Calculated properties

crystal  system  method  remark  result
In-Ga-Zn oxide (amorphous, 4:1:1 metal atomic ratio)  O atom (bonded to 2 In and 1 Ga; 2.71 Å from the defect) at interstitial H (charge +1; as a hydroxyl; nearest metals Ga at 2.3 Å, Ga at 2.6 Å, In at 2.7 Å, Zn at 3.2 Å and In at 3.2 Å)  HSE06 on r²SCAN geometries  such values missed their lab check; a learned potential made the glass  ¹⁷O quadrupolar coupling constant C_Q 3.47 MHz
H₂O* + I* → HI* + OH* reaction on η2-phase CuAl(001) (Al/Cu-terminated, b < c < a)  -  harmonic transition-state theory on optB88-vdW//rev-vdW-DF2  the same calculation in rev-vdW-DF2 missed its lab check on barriers; a lower minimum lies just before the saddle  log10 of the forward rate constant in site⁻¹ s⁻¹ at 200 °C and unit coverages 4.7; log10 of the forward rate constant in site⁻¹ s⁻¹ at 300 °C and unit coverages 6.3; log10 of the forward rate constant in site⁻¹ s⁻¹ at 400 °C and unit coverages 7.5
α-cristobalite SiO₂(101) surface with 4.9 single silanol groups per nm²  band of the O-H stretch of hydrogen-bonded OH bonded to Si (one mode per cell) at the reacting site before the step Zn-O-H* + HfCl4 → Zn-O-HfCl3* + HCl (earlier: ZnMe2 binds at O-H and loses Me as CH4, then H2O replaces the grafted group's Me with OH, releasing CH4), simulation cell of 1.6 nm²  r²SCAN+rVV10  not checked against measurements  infrared intensity per cell for polarization perpendicular to the surface 320 km/mol
aqueous-phase F⁻ attack that cleaves the Si–N bond of the SiN_x model cluster Si(NH₂)₂(OH)-NHSiH₃  associative path, 1 extra explicit water, 1 M etchant  DLPNO-CCSD(T)/CBS//B3LYP-D4 plus ωB97M-V/SMD solvation  this method missed its lab check; the change with temperature is unreliable; with so few waters the barrier may be far off; ωB97M-V's Si-N barriers are far below those from measured etch rates  log10 of the per-bond transition state theory rate in s⁻¹ at 80 °C in 1 M etchant 4.9
amorphous In-Ga oxide (In:Ga = 3:1)  In atom (neighbours O at 2.05, 2.08, 2.11, 2.12 and 2.24 Å; nearest metal Ga at 3.15 Å), defect-free, quenched sample 7  HSE06 ΔSCF on r²SCAN geometries  not checked against measurements; a learned potential made the glass  In 3d XPS binding energy shift vs. the mean over In atoms in the defect-free film -0.17 eV
OH- and H-passivated Si(100)-2×1 with one of each per dimer, lined up on opposite sides of the dimer row  reaction O-H* + O-SiH(NMe2)2* → (O)2SiH(NMe2)* + HNMe2 (later ligand exchange; following O-H* + SiH(NMe2)3 → O-SiH(NMe2)2* + HNMe2; the grafted Si is bonded to one O of the surface), simulation cell of area 1.18 nm²  transition-state theory on r²SCAN+rVV10  this method missed its lab check on barriers; may be largely strain  base-10 logarithm of the rate constant in s⁻¹ for crossing the activation barrier at 100 °C -0.2; base-10 logarithm of the rate constant in s⁻¹ for crossing the activation barrier at 200 °C 2.6; base-10 logarithm of the rate constant in s⁻¹ for crossing the activation barrier at 300 °C 4.5; base-10 logarithm of the rate constant in s⁻¹ for crossing the activation barrier at 400 °C 5.7
AlN  V_{Al}-Mg_{Al}, q = -1, S = 3/2, approximate Cs symmetry  r²SCAN on HSE06 geometries  -  N↑ − N↓ summed over all Al atoms 0.01 electrons; N↑ − N↓ summed over all Mg atoms 0.00 electrons; N↑ − N↓ summed over all N atoms 2.99 electrons
amorphous In-Zn oxide (In:Zn = 5:1)  O atom (neighbours In at 2.02 Å (which has 5 O), In at 2.09 Å (5 O), In at 2.10 Å (3 O); 2.88 Å from the defect) at an O vacancy (charge 0; the missing O was bonded to 1 In and 2 Zn; nearest metals In at 1.7 Å, Zn at 1.7 Å, Zn at 2.6 Å, In at 3.5 Å and In at 3.6 Å), 1 eV broadening, energy scale calibrated to ZnO's measured peak  LAK with a full core hole on r²SCAN geometries  such values missed their lab check; a learned potential made the glass  oxygen K-edge XAS onset (0.25 Mb cross-section threshold) 531.14 eV; O K-edge XAS centroid (528–548 eV) 538.25 eV; energy of the 1st of 4 peaks in the oxygen K-edge X-ray absorption spectrum 533.9 eV; O K-edge XAS peak position (peak 2 of 4) 537.9 eV; O K-edge absorption peak energy (3rd of 4 peaks) 540.6 eV; E_peak (O K-edge XAS, peak 4 of 4) 546.8 eV
amorphous Ga-Zn-O with Ga:Zn = 1:5  O atom (bonded to 1 Ga and 3 Zn; 3.56 Å from the defect) at interstitial H (charge +1; as a hydroxyl; nearest metals Zn at 2.3 Å, Zn at 2.3 Å, Zn at 2.4 Å, Zn at 2.6 Å and Zn at 2.9 Å)  r2SCAN  such values missed their lab check; a learned potential made the glass  ¹⁷O quadrupolar coupling constant C_Q -1.61 MHz; quadrupolar asymmetry parameter ηQ 0.52
Ga₂O₃ in the amorphous phase  Ga atom (bonded to 5 O; 3.85 Å from the defect) at interstitial H (charge -1; as a hydroxyl; nearest metals Ga at 2.4 Å, Ga at 2.5 Å, Ga at 2.6 Å, Ga at 2.6 Å and Ga at 2.9 Å)  r2SCAN  not checked against measurements; a learned potential made the glass; metals trap two of the electrons; includes a lasting rearrangement of the glass; without the cell's charged background, about 0.2 eV higher per unit of positive charge; with the core hole its sign may differ  Ga 1s binding energy shift in the initial-state approximation, relative to the Ga mean in the pristine film -0.23 eV; Ga 1s binding energy shift in the initial-state approximation, relative to the same atom without the defect 0.18 eV
In-Ga-Zn oxide (amorphous, 3:1:1 metal atomic ratio)  O atom (bonded to 2 In, 1 Ga and 1 Zn; 2.74 Å from the defect) at interstitial H (charge -1; as a hydroxyl; nearest metals Ga at 2.5 Å, In at 2.6 Å, In at 2.7 Å, Zn at 2.8 Å and In at 2.8 Å)  LAK on r²SCAN geometries  such values missed their lab check; a learned potential made the glass; it may ionize in a larger cell; metals trap two of the electrons, and in HSE06 such forms are almost never as stable as charge +1  ¹⁷O quadrupolar coupling constant C_Q -2.20 MHz
amorphous InGaZnO₄ cooled from the melt at 3 K/ps  Ga atom (bonded to 4 O; 2.44 Å from the defect) at an O vacancy (charge 0; the missing O was bonded to 2 In and 1 Ga; nearest metals In at 1.4 Å, In at 2.3 Å, Ga at 2.4 Å, In at 3.1 Å and Zn at 3.2 Å)  LAK on r²SCAN geometries  such values missed their lab check; a learned potential made the glass  ⁷¹Ga C_Q -28.7 MHz